Computed values

Within GW (G0W0@PBE), zinc-blende SiGe in F-43m (+3.38% shear strain between [110] and [001]) is found to have a theoretical band gap of 0.80 eV. In experiments on Si0.5Ge0.5 (alloy, amorphous), the optical gap is 1.43 eV (film, hydrogenated a-Si,Ge:H, about 50 at.% Ge, magnetron sputtered, Tauc plot).

1T-tin diselenide was studied in SevenNet-l3i5+D3(BJ) (machine-learned potential) (remark: without LO-TO splitting), where its top optical phonon equals 217 cm-1.

Within GGA-PBE, LaIn3Si2 in P6/mmm, hexagonal (remark: doubtful: it includes the strain energy of another functional's geometry) is found to have an energy of formation of 0.04 eV/atom.

Within r²SCAN, GeSn4S2Te3 in I4mm, tetragonal (remark: doubtful: the gap is so narrow that the bands may be crossed or inverted) is found to have a theoretical band gap of 0.10 eV.

Within MACE-MPA-0 (machine-learned potential), PdFe2 in C2/c, monoclinic is found to have a lowest optical phonon at the zone centre (negative if imaginary) of 93.46 cm⁻¹.

Within HSE06@PBE, GaAl2BN4 in Pmm2, orthorhombic (at 4 GPa) is found to have a theoretical band gap of 2.97 eV.

FeCoSn2 in P6/mmm, hexagonal was studied in MACE-MPA-0 (machine-learned potential), where its shear modulus (Hill average) equals 63.95 GPa, its Young's modulus (Hill average) equals 163.3 GPa, its elastic constant C11 equals 215.3 GPa, its elastic constant C12 equals 101.3 GPa, its elastic constant C13 equals 55.13 GPa and its elastic constant C33 equals 243.1 GPa.

Within TPSS, K2Zn6O7 in P42/mnm, tetragonal ((100)-plane biaxial strain: +1.5%) is found to have a theoretical smallest direct gap of 0.901 eV.

In2ScAlO6 in Cm (-2% uniaxial strain along [100]) was studied in LDA, where its mean electron mass equals 0.29 m_e.

WMnB8 in P2/m was studied in PET-OMat-S (machine-learned potential), where its lowest optical phonon at the zone centre (negative if imaginary) equals 127.2 cm⁻¹.

MgZn2S3 in P3m1, trigonal was studied in GW (G0W0@PBE), where its theoretical smallest direct gap equals 3.775 eV.

Within LDA, CuInO2 in R3m is found to have an energy of formation of -1.11 eV/atom.

MgLa2BiO6 in R-3, rhombohedral was studied in MACE-MPA-0 (machine-learned potential), where its volume equals 14.5 Å³/atom.

tetragonal germanium disulfide in I-42d, tetragonal was studied in HSE06@PBE, where its theoretical smallest direct gap equals 3.684 eV.

Within SevenNet-0 (machine-learned potential), Nb4Pd3P8 in P-4m2, tetragonal is found to have a volume of 15.6 Å³/atom.

An atomically thin sheet of ZrSeTe (constrained to the MoSeTe lattice) was studied in r²SCAN (remark: doubtful), where its work function equals 5.10 eV.